Computed values

[GGA-PBE] Ag2CuSn [Pmm2, #25], arsenic atom occupying a tin lattice site (site 1 of 2), 12.5% As-doped: density of states within about 0.4 eV of the Fermi level = 0.289 states/eV per atom
[GGA-PBEsol] Ag2AlGaAs2I2 [C2], (100) surface, 12.3 Å film: mean distance to the nearest neighbour = 2.500 Å, distance between the film's outermost nuclei = 11.39 Å, shortest distance between two atoms = 2.376 Å
[GGA-PBEsol] dinickel boride [I4/mcm, #140]: density of states within about 0.2 eV of the Fermi level = 0.625 states/eV per atom
[DFT-LDA] In9Al2GaN12 [P31m, #157] (remark: doubtful: the gap is so narrow that the bands may be inverted): electron effective mass = 0.05 m_e
[GGA-PBE] K2TaNbO6 [Pmm2], Hf substituting for Ta, 1 in 4 (remark: doubtful): substitution energy = 0.38 eV
[GGA-PBE] Pb3Si5 [R3m, #160]: density of states within about 0.2 eV of the Fermi level = 0.102 states/eV per atom
[GGA-PBEsol] CoAg [P-6m2, #187]: lowest optical phonon at the zone centre (negative if imaginary) = 99.70 cm⁻¹
[GGA-PBE] nickel monosilicide, (001)-oriented slab, thickness ≈ 11 Å: density of states within about 0.2 eV of the Fermi level = 0.405 states/eV per atom
[GGA-PBE] Ga2Al2GeO8 [C2/m], neutral Ge-on-Ga antisite, 26-atom cell: computed widest gap near the Fermi level = 2.360 eV, computed gap between filled and empty levels = 0.000 eV
[DFT-LDA] SnSSe [C2/m, #12], 2D form, 1-layer: ionization potential = 6.29 eV
[GGA-PBEsol] MgIn2(010) slab [C2/m, #12], 10.8 Å thin film (remark: doubtful): work function = 4.04 eV
[GGA-PBEsol] Fe2Co(100) slab [Fmmm, #69], 5.6 Å thin film: magnetic moment = 2.38 μB/atom
[GGA-PBE] PbSnS3, 2D form (remark: doubtful): electron affinity = 6.35 eV
[GGA-PBE] AgCuNiSn(100) slab [Pmn21, #31], 4.5 Å thin film: mean distance to the nearest neighbour = 2.630 Å, distance between the film's outermost nuclei = 2.817 Å, shortest distance between two atoms = 2.617 Å
[PBE+D3(BJ)] ordered Hf0.5Ti0.5Te5 [Amm2, #38], 2D form, 1-layer: mean distance to the nearest neighbour = 2.863 Å, height between the outermost atoms = 5.024 Å, lattice constant a = 3.904 Å, lattice constant b = 13.66 Å
[GGA-PBEsol] Nb2CSn MAX phase [P63/mmc], Pb substituting for Sn, 1 in 8: density of states within about 0.4 eV of the Fermi level = 0.488 states/eV per atom